Computed values

[DFT-PBEsol] TaZnAg intermetallic (space group P4/nmm): density of states within about 0.2 eV of the Fermi level = 0.584 states/eV per atom, elastic constant C11 = 250.1 GPa, elastic constant C12 = 99.26 GPa, elastic constant C13 = 113.9 GPa, elastic constant C33 = 192.4 GPa, elastic constant C44 = 65.03 GPa
[PET-OMAD-S (machine-learned potential)] MgSnPAs (space group I2₁2₁2₁): bulk modulus = 53 GPa